LDA gives monoclinic AlIn2GaN4 (Pm, No. 6) an energy of mixing from In3GaN4 and Al3GaN4 in the Pm structure of 73.11 meV/atom.